Calculations on CsRb2Ir3S6 (cesium rubidium iridium sulfide) (#8) with hybrid DFT (HSE06) yield a mean separation ⟨d⟩ between cesium and its 16 closest neighbors of 3.635 Å and a mean separation ⟨d⟩ between rubidium and its 16 closest neighbors of 3.633 Å.